{"compound": "polar o-phase (Pca21) Hf₀.₅Zr₀.₅O₂ (001) film with 6 layers of metal ions and vacuum on both sides", "system": "[001] polar axis, alternating Hf/Zr cation planes, F⁻ adsorption on the positive face and F-for-O substitution on the negative face, 3 of each per 53 Å² (1×2) cell", "method": "HSE06 on r2SCAN+rVV10 geometries", "remark": "not checked against measurements; includes the effect of the field from its faces' net charge; it may have no barrier to the lower form; rough, as the bare film leaves this phase; only metastable", "ΔE per added surface charge pair vs. the bare slab (HF consumed, H₂O released, ΔE < 0 is favorable) [eV]": -1.961}
{"compound": "(0001)-cut slab of B4 (wurtzite, P63mc) AlN with 6 cationic layers and vacuum on both sides", "system": "2×2 supercell, 4 F⁻ adsorbed on the positive surface and as many H⁺ on the negative surface per 33 Å² cell", "method": "LDA on r2SCAN+rVV10 geometries", "remark": "not checked against measurements; unsure, as the film's gap is nearly or fully closed in r2SCAN+rVV10; includes the effect of the field from its faces' net charge; the bare film is only metastable", "E(products) − E(reactants) per pair of charges put on the faces when the bare slab takes up HF [eV]": -3.921}
{"compound": "freestanding polar orthorhombic (Pmn2_1) HfO₂ (101) slab with 6 cation layers", "system": "a × b × c = 3.4 × 5.1 × 3.8 Å for indexing, each face covered with 2 H₂O per 26 Å² surface cell, faces identified by the polarization of the as-cut slab", "method": "LDA on r2SCAN+rVV10 geometries", "remark": "the same calculation in r2SCAN+rVV10 missed its lab check; the film left that phase as it relaxed, and what it became depends on the search; rough, as the bare film leaves this phase", "adsorption energy per H₂O relative to the bare film (negative if favorable) [eV]": -1.871}
{"compound": "polar o-phase (Pca21) ZrO₂ (101) film with 8 layers of metal ions and vacuum on both sides", "system": "polar axis ∥ c, biaxial strain ε = +3%, 1 × (OH⁻ on the +P face, H⁺ on the −P face) added per 39 Å² surface cell", "method": "r2SCAN on r2SCAN+rVV10 geometries", "remark": "not checked against measurements; the bare film is only metastable", "E(products) − E(reactants) per pair of charges put on the faces when the bare slab takes up H₂O [eV]": -2.317}